Simulation summary

rev-vdW-DF2 with spin-orbit coupling predicts that a 3-layer stack of α-In2Se3-type In2S3 (fourfold side up) in AcBbA BaCcB CbAaC stacking (bottom-up stacking notation, uppercase anions) (remark: not checked against measurements; rough, as the gap is nearly or fully closed) has a layer 2 contribution to the CBM (layers counted from the bottom) of 0.00 % and a layer 3 contribution to the CBM (layers counted from the bottom) of 1 %.